First-principles data

| Formula | System | Functional | Length of the new O-Hf bond in the product [Å] |
|---|---|---|---|
| HfF4(-111) | ligand transfer F* + Hacac → acac* + HF, which hands acac to a top Hf atom (originally bonded to 6 F), 1.78 nm² cell | r2SCAN+rVV10 | 2.04 |